Computed values

* diffusion of the pair of substitutional S and a vacancy on Si sites along the coincidence interface of C54 TiSi2(001) with Si-terminated 3C-SiC(111), matched at 3:7 surface cells, rotated by 10.7°, SiC strained by 1.6% and 1%, with a the shortest axis and c the longest: RPBE (remark: the same calculation in r2SCAN missed its lab check; an idealized interface) segregation energy of the defect from the TiSi<sub>2</sub> lattice interior (negative = trapped at the boundary) -2.27 eV